With DFT (PBE), we obtain for a rutile IrO2(001) slab (8.0 Å thick) an electron work function of 5.02 eV.
Calculations on the (001) surface of RhCo (C2/m) (15.8 Å film) with DFT (LDA) yield an electron work function of 4.95 eV.
Calculations on the (001) surface of rock-salt HfN (Fm-3m) (11.3 Å film) with DFT (r2SCAN) yield an electron work function of 2.13 eV. In the lab, HfN (Fm-3m) shows a work function of 3.7 eV.
Calculations on a nanosheet of CdI2-type PtSe2 (3 ML) with DFT (LDA) (remark: doubtful) yield an electron work function of 5.03 eV.
With DFT (PBE), we obtain for the (100) surface of PtNiGe2 (Pmn21) (7.2 Å film) an electron work function of 4.69 eV.
With DFT (r2SCAN), we obtain for an orthorhombic Mn2GaAl(110) slab (Pmmm) (10.9 Å thick) an electron work function of 4.64 eV.
Calculations on a (11-20)-oriented film of Ta2BP (roughly 8 angstroms thick, using the ordered phase's crystallographic axes, outermost boron atoms replaced by gallium) with DFT (PBEsol) yield an electron work function of 4.82 eV.
Calculations on a nanosheet of hexagonal MoSTe (P63mc) (2 ML) with DFT (LDA) yield an electron work function of 3.51 eV.
Calculations on the (110) surface of Ti2Cd (I4/mmm) (8.1 Å film) with DFT (PBE) yield an electron work function of 3.81 eV.
With DFT (PBE), we obtain for the (110) surface of Pt2GeSi (P4mm) (7.3 Å film) an electron work function of 4.92 eV.
Calculations on a cubic RuAl(001) slab (P213) (7.1 Å thick) with DFT (PBEsol) yield an electron work function of 4.67 eV.
With SCAN, we obtain for a nanosheet of monoclinic MoSe2 (P21/m) (4 ML) an electron work function of 5.34 eV. In experiments on MoSe2 (phase not stated), the work function is 4.3 eV (exfoliated monolayer on graphene/SiC, in ambient air, n-type, Kelvin probe microscopy).
With DFT (LDA), we obtain for a nanosheet of orthorhombic MoVTe4 (Pmma) (2 ML) an electron work function of 5.23 eV.
Calculations on an orthorhombic Mo3WSi8(010) slab (Immm) (7.8 Å thick) with DFT (PBEsol) yield an electron work function of 4.50 eV.
Calculations on a D03 Fe3Al(110) slab (6.0 Å thick) with DFT (r2SCAN) yield an electron work function of 4.77 eV.
With DFT (r2SCAN), we obtain for an orthorhombic TiSi2(010) slab (Immm) (11.9 Å thick) an electron work function of 4.40 eV. When TiSi2 (Fddd) is measured, the work function is 4 eV (approximate mid-value of reported values).